First-principles data

| compound | symmetry | theory | result |
|---|---|---|---|
| Cu5Zr | F-43m, cubic | PBEsol | V/N 13.0 Å³/atom |
| TiFe4Ni15 | P4/mmm | r2SCAN | ρ 8.72 g/cm3; energy relative to competing phases 14 meV/atom; cohesion energy 4.84 eV per atom; N(EF) 0.59 per eV per atom |